Computed values

DD-PBE0 on HSE06 geometries gives the Ca–vacancy complex (Ca_Zr–V_O) in baddeleyite (zirconia) (charge state -1, total spin 1/2, O site with CN = 3 (avg. O–Zr 2.09 Å), point group ≈ C1) a net spin on all the Ca atoms of 0.11 electrons, a net spin on all the O atoms of 0.28 electrons and a net spin on all the Zr atoms of 0.61 electrons.
r²SCAN predicts that zirconium at the coincidence-lattice interface between the (110) face of Mo and the (0001) face of Ru (one solute per 1.05 nm² of interface, lattice-matched at 15:16 surface cells with a 24.7° twist, mismatch strain of 3% and 0.9% taken up by Ru) (remark: not checked against measurements; an idealized interface, with no sites tried inside the Ru) has a free-surface segregation energy from a substitutional site in bulk Mo (negative if bound) (solute on the Ru fracture surface) of -0.85 eV.